Task: estimate the HSE06+D3(BJ) result for a freestanding sheet of VPt<sub>3</sub>S<sub>2</sub>Se<sub>6</sub> in Pm, #6 (number of layers: 2) (remark: doubtful).
Answer: theoretical bandgap energy 0.52 eV

Task: estimate the HSE06 result for Zr<sub>5</sub>In(100) in Cmmm, #65 (film thickness 4.4 Å) (remark: doubtful: it includes the strain energy of another functional's geometry).
Answer: γ<sub>surf</sub> 1.48 J/m2

Q: What does LDA give for YAlN<sub>2</sub>(010) in Pna2<sub>1</sub>, #33 (film thickness 7.0 Å)?
A: The E<sub>vac</sub> − E<sub>CBM</sub> is 2.26 eV.

Task: estimate the HSE06 result for MnFe<sub>2</sub>Co<sub>3</sub>(100) in Cmmm, #65 (film thickness 8.3 Å).
Answer: DOS within ~0.2 eV of E<sub>F</sub> 0.235 states/eV per atom, spin polarisation of the electronic states near the Fermi level -18.84 % and highest spin magnetic moment among all atomic sites 4.321 μ_B